Simulation summary

compound	space group	case	functional	remark	defect formation energy of dissolved Cd, Zr-rich chemical potentials, bulk Cd reference [eV]	defect formation energy of dissolved Cd, C-rich chemical potentials, bulk Cd reference [eV]
ZrC	Fm-3m	Cd on Zr's site, rich limits set by the pure elements or spontaneous vacancies, ignoring other compounds	PBEsol on r²SCAN geometries	not checked against measurements	6.11	5.14